- monoclinic Ga<sub>2</sub>O<sub>3</sub>, N–Ca complex (NO–CaGa), charge +3, spin 1/2, on the O site with 3 Ga at a mean 1.91 Å and the Ga site with 6 O at a mean 2.00 Å, about C1 symmetry, nucleus: Ga with 3 O at 1.78 to 1.79 Å and 1 N at 2.24 Å, 2.24 Å from the atom with the most spin: r²SCAN on HSE06 geometries (remark: the isotropic part lacks core polarization; in a test radical the isotropic part was over 25% off the all-electron value) A<sub>iso</sub>(⁶⁹Ga) -27.1 MHz, anisotropic part (A∥ − a<sub>iso</sub>)/2 of the ⁶⁹Ga hyperfine interaction 2.89 MHz
- ZB GaAs, vacancy–Si complex (VGa–SiGa), charge -1, spin 1/2, about C1 symmetry, nucleus: Ga with 4 As at 2.46 to 2.49 Å, 5.87 Å from the atom with the most spin: DD-PBE0 on HSE06 geometries (remark: the isotropic part lacks core polarization) A<sub>iso</sub>(⁶⁹Ga) 38.9 MHz, anisotropic part (A∥ − a<sub>iso</sub>)/2 of the ⁶⁹Ga hyperfine interaction 8.36 MHz
- zinc-blende GaP, Si–O complex (SiGa–OP), charge +1, spin 1/2, about Cs symmetry, nucleus: Ga with 4 P at 2.36 to 2.37 Å, 3.78 Å from the atom with the most spin, mean of 2 alike: PBEsol on HSE06 geometries (remark: this charge is never the stable one; the isotropic part lacks core polarization) A<sub>iso</sub>(⁶⁹Ga) 71.5 MHz, anisotropic part (A∥ − a<sub>iso</sub>)/2 of the ⁶⁹Ga hyperfine interaction 3.29 MHz
- wurtzite GaN, Sn–Li complex (SnGa–LiGa), charge 0, spin 1/2, about C1 symmetry, nucleus: Ga with 4 N at 1.94 to 1.95 Å, 3.51 Å from the atom with the most spin: r²SCAN on HSE06 geometries (remark: the isotropic part lacks core polarization; in a test radical the isotropic part was over 25% off the all-electron value) A<sub>iso</sub>(⁶⁹Ga) -14.0 MHz, anisotropic part (A∥ − a<sub>iso</sub>)/2 of the ⁶⁹Ga hyperfine interaction 0.52 MHz